Simulation summary

Calculations on B2 RhAl (space group Pm-3m) (+1% uniaxial strain along [110]) with r2SCAN+D3(BJ) yield a near-Fermi-level density of states (DOS, window half-width ≈ 0.2 eV) of 0.258 states/eV per atom, an average band velocity magnitude at E_F of 5.916 10⁵ m/s, a strain energy of 1.251 meV atom⁻¹ and a uniaxial stress σ (positive in tension) of 3.101 GPa.

Calculations on TiIrRuSn (space group I4̄m2, no. 119) with LDA+SOC yield a near-Fermi-level density of states (DOS, window half-width ≈ 0.2 eV) of 0.335 states/eV per atom.